{"formula": "amorphous InGaZnO4 of low density (4.75 g/cm³)", "case": "Ga atom (neighbours O at 1.84, 1.86, 1.91 and 1.94 Å; nearest metal Ga at 2.81 Å; 3.99 Å from the defect) at an O vacancy (charge +1; the missing O was bonded to 1 Ga and 2 Zn; nearest metals Ga at 1.8 Å, Zn at 2.6 Å, Zn at 2.8 Å, In at 3.0 Å and Ga at 3.7 Å)", "xc": "HSE06 on r²SCAN geometries", "remark": "a learned potential made the glass; this form is never the stable one in HSE06", "local s spin magnetization inside the PAW sphere [electrons]": 0.002, "atomic p spin population (PAW sphere) [electrons]": -0.001, "spin-up minus spin-down d occupation in the atom's PAW sphere [electrons]": 0.002}